Task: estimate the r²SCAN result for a (101)-oriented surface of tetragonal VAuAl in P4/nmm, tetragonal (Al termination above V).
Answer: work function Φ 3.99 eV